First-principles data

DFT-r2SCAN run on amorphous InGaZnO4, O atom (bonded to 3 In and 1 Ga; 3.26 Å from the defect) at an O vacancy holding one H (charge +1; as H on metal; the missing O was bonded to 1 In, 2 Ga and 1 Zn; nearest metals Ga at 1.9 Å, Zn at 2.1 Å, In at 2.3 Å, Ga at 2.5 Å and Ga at 2.9 Å) (remark: not checked against measurements; a learned potential made the glass; without the cell's charged background, about 0.2 eV higher per unit of positive charge; with the core hole its sign may differ) finished: initial-state contribution to the O 1s binding energy shift from the average over O atoms in the defect-free film = -0.04 eV, defect-induced initial-state shift in the O 1s binding energy of the same atom = 0.13 eV